Simulation summary

| Crystal | Case | Theory | Remark | A(¹¹B) principal value (smallest in magnitude) [MHz] | Intermediate-magnitude principal value of the ¹¹B hyperfine tensor [MHz] | Largest-magnitude principal value of the ¹¹B hyperfine tensor [MHz] | Core contribution to A_iso(¹¹B) [MHz] |
|---|---|---|---|---|---|---|---|
| c-boron nitride | C–vacancy complex (CN–VN), charge +1, spin 1/2, about Cs symmetry, nucleus: B with 3 N at 1.50 Å, with the most spin | HSE | in a test radical the isotropic part was over 25% off the all-electron value | 11.2 | 11.3 | 51.2 | -16.6 |